At the SCAN+rVV10 level, NbMo3Se7Te (space group P3m1) (at 4.5 GPa) shows a density of states within about 0.4 eV of the Fermi level of 0.246 states/eV per atom.
According to MACE-MPA-0+D3(BJ) (machine-learned potential), hexagonal BaZnOSe (space group P63mc) has a bulk modulus of 55 GPa.
According to PBEsol+DMFT, V2MoN3 (space group R32) (on the lattice of Ta2MoN3) has a largest lasting moment of a d shell in the paramagnet of 0.193 μB, a largest instantaneous moment of a d shell of 1.720 μB and a mass enhancement of the quasiparticles of 1.270.
At the PET-OMAD-S (machine-learned potential) level, rhombohedral CdCN2 (space group R-3m) (+3.6% shear strain between [11-20] and [1-100]) (remark: without LO-TO splitting) shows a highest zone-center phonon of 2032 cm-1.
According to DFT-PBEsol, trigonal PdIn2SnBi (space group P3m1) has a density of states within about 0.2 eV of the Fermi level of 0.447 states/eV per atom.
According to rVV10, triclinic AsPO2F6 (space group P-1) (at 2 GPa) has a calculated band gap of 4.11 eV.
At the BLYP level, orthorhombic Zn2N (space group Pnnm) (on the lattice of Co2N) shows a density of states within about 0.2 eV of the Fermi level of 0.331 states/eV per atom.
According to WC, Mg2Ru3In (space group Cmmm) has a formation energy of 0.23 eV/atom.
According to DFT-HSE06, tetragonal SrMgAu2 (space group P4/mmm) (on the lattice of CaMgAu2) (remark: doubtful) has a mean Fermi velocity of 8.251 10⁵ m/s.
According to DFT-PBEsol, SnCuS2 (space group Pmna) has a formation energy of -0.13 eV/atom.
According to DD-PBE0, Cu2CdSiSe4 (space group Pmn21) has a calculated band gap of 1.31 eV.
According to DFT-PBEsol, rhombohedral FeZnSn2O6 (space group R3) has a density of states within about 0.2 eV of the Fermi level of 0.498 states/eV per atom, a spin polarisation near the Fermi level of -95.43 %, a shear modulus (Hill average) of 47.09 GPa, a Young's modulus (Hill average) of 128.9 GPa, an elastic constant C11 of 280.3 GPa and an elastic constant C12 of 156.3 GPa.
At the r²SCAN+D3(BJ)-ATM level, orthorhombic CaMgHf2O6 (space group Imm2) shows a hole mass (harmonic mean over directions) of 1.068 m_e.
At the MACE-MPA-0 (machine-learned potential) level, rhombohedral Ti2V3Pd (space group R-3m) (remark: without LO-TO splitting) shows a highest zone-center phonon of 247 cm-1.
According to PET-OMAD-S (machine-learned potential), rhombohedral In2Ga5As7 (space group R3m) has a bulk modulus of 59 GPa.
At the DFT-PBEsol level, orthorhombic Ce2Co2Si5Ge (space group Amm2) shows a bulk modulus of 131 GPa.